DFT results

Q: What does optB88-vdW//r²SCAN+rVV10 give for the reaction N-H* + HfCp(OMe)3 → N-Hf(C5H5)(OMe)2* + MeOH (HfCp(OMe)3 = (cyclopentadienyl)trimethoxohafnium) at a full inhibitor layer of acetic acid (bound by AcOH + NH2* → C2H3O2* + NH3; 4.3 per nm²), less one molecule per cell, on a-Si₃N₄ surface bearing 4.3 NH₂ groups and 4.3 NH groups per nm² (1.16 nm² periodic slab model) (remark: not checked against measurements; its edge-sharing tetrahedra may be unusually reactive; one patch of a glass that a learned potential made; the slab has a lower form)?
A: The transition-state energy relative to the separated reactants is -0.18 eV, the activation energy Ea referenced to the adsorbed state is 1.06 eV, the ΔETS, inhibited minus uninhibited surface, each at its best site is 0.45 eV, the reaction energy to the adsorbed products, relative to the separated reactants is -0.28 eV and the overall reaction energy, separated reactants to separated products is -0.22 eV.

Task: estimate the r²SCAN+rVV10 result for the reaction O-H* + Ru(tmm)(CO)3 → O-Ru(CO)3(tmm·H)* (Ru(tmm)(CO)3 = tricarbonyl(trimethylenemethane)ruthenium) at a full inhibitor layer of (dimethylamino)trimethylsilane (bound by SiMe3(NMe2) + H* → SiC3H9* + C2H7N; 3.9 per nm²) on amorphous Ta2O5 with 4.7 OH per nm² (1.27 nm² cell) (remark: not checked against measurements; a structure isn't fully relaxed; from a constrained structure, not a true saddle; one patch of a glass that a learned potential made; the slab has a lower form).
Answer: transition-state energy relative to the separated reactants 5.66 eV, activation energy Ea referenced to the adsorbed state 6.20 eV and ΔETS, inhibited minus uninhibited surface, each at its best site 5.41 eV

Task: estimate the rev-vdW-DF2//r²SCAN+rVV10 result for the reaction [C5H14NSi]* + Ti(NMe2)4 → NMe2* + [C5H14NSi]Ti(NMe2)3* (Ti(NMe2)4 = tetrakis(dimethylamido)titanium) at a full inhibitor layer of (dimethylamino)trimethylsilane (bound by SiMe3(NMe2) → SiC5H14N* + ½ H2; 1.9 per nm²) on bare Ru(0001) surface (1.57 nm² periodic slab model) (remark: not checked against measurements; from a constrained structure, not a true saddle).
Answer: transition-state energy relative to the separated reactants 1.89 eV and activation energy Ea referenced to the adsorbed state 2.47 eV

Task: estimate the r²SCAN on r²SCAN+rVV10 geometries result for the reaction B-N + H2 → B-H + H-N of one molecule with one B-N bond in sp²-bonded a-BN (attack on the B of one BN3 unit, at a 1.51 Å bond selected for a low-lying TS and product, leaving N shared by 3 B at 105° and 135° to that bond) (remark: barely checked against measurements; the glass is a bond-switching model; probably about 0.2 eV too low, to judge by coupled cluster on molecules; the highest of 3 saddles).
Answer: energy of the transition state with respect to the separated reactants (free molecule and glass) 1.21 eV and activation barrier ΔE‡ referenced to the molecule's most stable precursor state at the bond 1.00 eV

Q: What does PBE0-D3(BJ) on r²SCAN+rVV10 geometries give for the reaction In-O + H2O → In-OH + H-O of one molecule with one In-O bond in a-In₂O₃ (single reaction site picked for a low TS: breaking bond 2.02 Å, first shell of attacked In 6 O, first shell of leaving O 3 In, angles to the bond at leaving atom 98° and 138°) (remark: barely checked against measurements; a learned potential made the glass; other bonds change too; probably about 0.2 eV too low, to judge by coupled cluster on molecules; the search is unsure in glasses with a metal; the attacked bond doesn't fully break)?
A: The energy of the transition state with respect to the separated reactants (free molecule and glass) is 0.13 eV and the activation barrier ΔE‡ referenced to the molecule's most stable precursor state at the bond is 0.54 eV.

Q: What does r²SCAN+rVV10 give for the reaction Si-O + HF → Si-F + H-O of one molecule with one Si-O bond in amorphous SiOCN containing 11 atomic percent hydrogen (modeled as Si₄₀O₄₀N₁₈C₁₀H₁₄) (arithmetic mean across 3 typical bonds) (remark: barely checked against measurements; the glass is a bond-switching model; probably about 0.2 eV too low, to judge by coupled cluster on molecules; at some sites the attacked bond doesn't fully break; at some sites a higher saddle may lie on the way)?
A: The energy of the transition state with respect to the separated reactants (free molecule and glass) is 1.13 eV and the activation barrier ΔE‡ referenced to the molecule's most stable precursor state at the bond is 1.73 eV.

Q: What does r²SCAN+rVV10 give for the etch step (*CH2)(*O)2SiF + HF(g) + NH3(g) → (*CH2)(*O)SiF2 + *OH + NH3(g) (HF breaking the Si-O back bond, with NH3 as the proton's relay; CH2 in place of one of the site's O neighbours) on α-cristobalite SiO₂(101) slab terminated by 4.9 single Si–OH groups per nm² of surface (lateral cell size: 1.63 nm²) (remark: this method missed its lab check on barriers)?
A: The transition-state energy relative to the separated reactants is -0.51 eV and the reverse activation barrier measured from an intermediate state is 0.13 eV.

Q: What does r²SCAN+rVV10 give for the reaction Si-O + HBr → Si-Br + H-O of one molecule with one Si-O bond in low-k organosilicate glass (SiCOH) with a 2:3 CH3:Si ratio (Si₂₇C₁₈O₄₅H₅₄ supercell) (one typical bond, r = 1.62 Å, θ(Si–O–Si) = 139°, nearest neighbors of attacked Si: 4 O, of leaving O: 2 Si) (remark: barely checked against measurements; the glass is a bond-switching model; probably about 0.2 eV too low, to judge by coupled cluster on molecules)?
A: The energy of the transition state with respect to the separated reactants (free molecule and glass) is 1.19 eV and the activation barrier ΔE‡ referenced to the molecule's most stable precursor state at the bond is 1.57 eV.

Q: What does r²SCAN+rVV10 give for the reaction HfCp(NMe2)3 → Hf(C5H5)(NMe2)2* + NMe2* (HfCp(NMe2)3 = (cyclopentadienyl)tris(dimethylamido)hafnium) at a full inhibitor layer of isopropanol (bound by iPrOH → C3H7O* + ½ H2; 4.0 per nm²) on bare W(110) surface (1.48 nm² periodic slab model) (remark: not checked against measurements)?
A: The transition-state energy relative to the separated reactants is 2.34 eV, the activation energy Ea referenced to the adsorbed state is 3.13 eV and the ΔETS, inhibited minus uninhibited surface, each at its best site is 5.30 eV.

Q: What does r²SCAN+rVV10 give for the reaction O-H* + Hf(NMe2)4 → O-Hf(NMe2)3* + HNMe2 (Hf(NMe2)4 = tetrakis(dimethylamido)hafnium) at a full inhibitor layer of aniline (bound by aniline + OH* → C6H6N* + H2O; 4.3 per nm²) on amorphous InGaZnO₄ film surface with an areal OH density of 6.9/nm² (1.16 nm² periodic slab model) (remark: not checked against measurements; a higher saddle may lie on the way; may be too low, as electrons probably enter the slab's coarsely sampled conduction band; one patch of a glass that a learned potential made; the slab has a lower form)?
A: The transition-state energy relative to the separated reactants is 3.00 eV, the activation energy Ea referenced to the adsorbed state is 3.85 eV and the ΔETS, inhibited minus uninhibited surface, each at its best site is 4.98 eV.

Task: estimate the ωB97M-V//r²SCAN+rVV10 result for the reaction HfCpCl3 → Hf(C5H5)Cl2* + Cl* (HfCpCl3 = trichloro(cyclopentadienyl)hafnium) on hydroxylated monoclinic ZrO₂(1̄11) with 4.5 bridging OH nm⁻² (1.33 nm² periodic slab model) (remark: r2SCAN+rVV10 missed its lab check on barriers).
Answer: transition-state energy relative to the separated reactants -2.37 eV

Task: estimate the optB88-vdW//r²SCAN+rVV10 result for the reaction hexyne → C6H9* + H* (by C-H scission; hexyne = 3-hexyne) on bare C54 TiSi₂(001) surface (1.57 nm² periodic slab model) (remark: r2SCAN+rVV10 missed its lab check on barriers; the slab has a lower form).
Answer: transition-state energy relative to the separated reactants -2.09 eV

Q: What does optB88-vdW//r²SCAN+rVV10 give for the reaction Ru(tmm)(CO)3 → Ru(tmm)(CO)2* + CO (Ru(tmm)(CO)3 = tricarbonyl(trimethylenemethane)ruthenium) at a full inhibitor layer of bis(dimethylamino)dimethylsilane (bound by SiMe2(NMe2)2 + H* → SiC4H12N* + C2H7N; 1.9 per nm²), less one molecule per cell, on disordered RuO₂ on Ru(0001) with an OH density of 3.8 nm⁻² (ruthenium native-oxide model) (1.57 nm² periodic slab model) (remark: not checked against measurements; an unconfirmed saddle; its electronic state is in doubt; one patch of a glass that a learned potential made)?
A: The transition-state energy relative to the separated reactants is 0.55 eV, the activation energy Ea referenced to the adsorbed state is 1.54 eV and the ΔETS, inhibited minus uninhibited surface, each at its best site is 0.25 eV.

Task: estimate the rev-vdW-DF2//r²SCAN+rVV10 result for the reaction Hf(OiPr)4 → C12H27HfO4* + H* (by C-H scission; Hf(OiPr)4 = tetraisopropoxohafnium) at a full inhibitor layer of butanethiol (bound by BuSH → C4H9S* + ½ H2; 6.1 per nm²) on bare Cu(111) surface (1.48 nm² periodic slab model) (remark: not checked against measurements; a surface atom is drawn up, over an unknown barrier; from a constrained structure, not a true saddle).
Answer: transition-state energy relative to the separated reactants 3.04 eV, activation energy Ea referenced to the adsorbed state 3.68 eV and ΔETS, inhibited minus uninhibited surface, each at its best site 3.44 eV

Task: estimate the optB88-vdW//r²SCAN+rVV10 result for the reaction Mo(MeCp)(CO)2(NO) → Mo(MeCp)(CO)2(NO)* (between the inhibitors; Mo(MeCp)(CO)2(NO) = dicarbonyl(methylcyclopentadienyl)(nitrosyl)molybdenum) at a full inhibitor layer of butanethiol (bound by BuSH → C4H9S* + ½ H2; 5.9 per nm²), less one molecule per cell, on bare Mo(110) surface (1.54 nm² periodic slab model) (remark: not checked against measurements; the inhibitors move aside, over an unknown barrier; the top may be a constrained point on the way into the layer).
Answer: transition-state energy relative to the separated reactants 0.54 eV and activation energy Ea referenced to the adsorbed state 1.12 eV

Task: estimate the PBE0-D3(BJ) on r²SCAN+rVV10 geometries result for the reaction Ga-O + H2O → Ga-OH + H-O of one molecule with one Ga-O bond in a-Ga₂O₃ (arithmetic mean across 3 typical bonds) (remark: barely checked against measurements; a learned potential made the glass; probably about 0.2 eV too low, to judge by coupled cluster on molecules; the search is unsure in glasses with a metal; many such bonds gave no path; at some sites the attacked bond doesn't fully break).
Answer: energy of the transition state with respect to the separated reactants (free molecule and glass) 1.46 eV